Computed values

Compound	Symmetry	System	Theory	Remark	Result
CoCu2Al4	C2/m	+2% isotropic strain within the (001) plane	MACE-MPA-0 (machine-learned potential)	-	energy relative to the unstrained structure 4.403 meV/atom; average in-plane stress (tensile positive) 2.470 GPa
In2Ga2STe5	Cm	+4.5% biaxial strain in (100), no Poisson relaxation	PET-OMAD-S (machine-learned potential)	-	energy relative to the unstrained structure 21.85 meV/atom; average in-plane stress (tensile positive) 2.185 GPa
W2MoCo2Ni7	C2/m	-1.5% isotropic strain within the (010) plane	EAM (force field)	-	energy relative to the unstrained structure 5.916 meV/atom; average in-plane stress (tensile positive) -5.352 GPa
C4H8I4Sn	P-421c	+1.5% isotropic strain within the (110) plane	MACE-MPA-0+D3(BJ) (machine-learned potential)	doubtful: it relaxed to a cell whose proportions differ from the given one's by over 8%	energy relative to the unstrained structure 0.465 meV/atom; average in-plane stress (tensile positive) 0.257 GPa
Ta11W	Cmmm	+4.5% biaxial strain in (001), no Poisson relaxation	PET-OMAD-S (machine-learned potential)	-	energy relative to the unstrained structure 78.09 meV/atom; average in-plane stress (tensile positive) 14.69 GPa
Al2Ga3N3As2	C2	-3% isotropic strain within the (001) plane	SevenNet-0 (machine-learned potential)	-	energy relative to the unstrained structure 9.394 meV/atom; average in-plane stress (tensile positive) -3.297 GPa
Zr3Ti3GaBi2	P-62m	+2.4% biaxial strain in (0001), no Poisson relaxation	MACE-MPA-0 (machine-learned potential)	-	energy relative to the unstrained structure 19.12 meV/atom; average in-plane stress (tensile positive) 5.667 GPa
Sr3Mg2P4	C2/m	-1% isotropic strain within the (100) plane	PET-OMat-S (machine-learned potential)	-	energy relative to the unstrained structure 1.710 meV/atom; average in-plane stress (tensile positive) -1.119 GPa
Mg3SnSe2Te2	R3m	+2.4% biaxial strain in the (11-20) plane, other dimensions held	PET-MAD-S 1.6 (machine-learned potential)	-	energy relative to the unstrained structure 10.23 meV/atom; average in-plane stress (tensile positive) 2.501 GPa
HfRh4In2Si	P4/mmm	+1% biaxial strain in the (001) plane	PET-OMat-S (machine-learned potential)	-	energy relative to the unstrained structure 1.805 meV/atom; average in-plane stress (tensile positive) 1.731 GPa
orthorhombic LaTiO3	Pnma	+1.6% [001] uniaxial strain, lateral dimensions fixed	PET-OMAD-S (machine-learned potential)	-	energy relative to the unstrained structure 2.113 meV/atom; σ (uniaxial, tension positive) 3.454 GPa
FePd4Ni4	C2/m	+1% isotropic strain within the (100) plane	SevenNet-l3i5 (machine-learned potential)	-	energy relative to the unstrained structure 2.465 meV/atom; average in-plane stress (tensile positive) 3.022 GPa
MgHg3Se4	Pc	+2% uniaxial strain along [001]	PET-OMAD-S (machine-learned potential)	-	energy relative to the unstrained structure 1.327 meV/atom; σ (uniaxial, tension positive) 0.775 GPa
IrSi	P21/c	+2.4% biaxial strain in the (001) plane	PET-OMat-S (machine-learned potential)	-	energy relative to the unstrained structure 15.10 meV/atom; average in-plane stress (tensile positive) 6.874 GPa
alpha-cristobalite GeO2	P41212	+1% uniaxial strain along [100]	GGA-PBEsol	-	energy relative to the unstrained structure 0.133 meV/atom; σ (uniaxial, tension positive) 0.399 GPa
Eu2STe	P4/mmm	+3% [100] uniaxial strain, lateral dimensions fixed	SevenNet-l3i5 (machine-learned potential)	-	energy relative to the unstrained structure 5.396 meV/atom; σ (uniaxial, tension positive) 1.820 GPa